Simulation summary

## Bi4Te4SeS (P2/m)
PET-OMAD-S+D3(BJ) (machine-learned potential) results
shear modulus (Hill average): 22.71 GPa
Young's modulus (Hill average): 58.20 GPa
highest zone-centre vibration of the computed cell: 192.0 cm⁻¹
energy of mixing from Bi2Te2Se and Bi2Te2S in the R-3m structure: 1.796 meV/atom
Poisson's ratio (Hill average): 0.281